Calculated properties

Crystal; Case; Theory; Remark; Infrared intensity (per cell, summed over both in-plane directions) [km/mol]
α-cristobalite SiO2(101) with 4.9 single silanols per nm²; "band of the Hf-O stretch of OH bonded to Hf (the highest in wavenumber of 3 such; one mode per cell) at the reacting site before the step Hf-O-H* + AlMe3 → Hf-O-AlMe2* + CH4 (earlier: HfCl4 binds at O-H and loses Cl as HCl, then H2O replaces the grafted group's Cl with OH, releasing HCl (three times)), 1.6 nm² cell"; PBEsol; "not checked against measurements; less sure, as it couples to atoms that were held; rough, from few k-points"; 120